Simulation summary

At the HSE06 level, B2 AlIr (space group No. 221) (+2.25% biaxial strain in (110), no Poisson relaxation) shows a density of states N(E) averaged over approximately EF ± 0.2 eV of 0.163 states/eV per atom, an average vF of 4.433 10⁵ m/s, an energy relative to the unstrained structure of 23.88 meV/atom and an average in-plane stress (tensile positive) of 12.04 GPa.